Computed values

compound & case & method & remark & isotropic hyperfine parameter a(⁶⁹Ga) [MHz] & Ga-69 dipolar hyperfine constant A$_{dip}$ (A∥ = A$_{iso}$ + 2A_dip) [MHz] \\
\hline
GaN & indium–zinc complex ($\mathrm{In_{Ga}}$–$\mathrm{Zn_{Ga}}$), charge 0, spin 1/2, about Cs symmetry, nucleus: Ga with 4 N at 1.94 to 1.96 Å, 1.94 Å from the atom with the most spin & DD-PBE0 on HSE06 geometries & the isotropic part lacks core polarization & -62.9 & -0.89 \\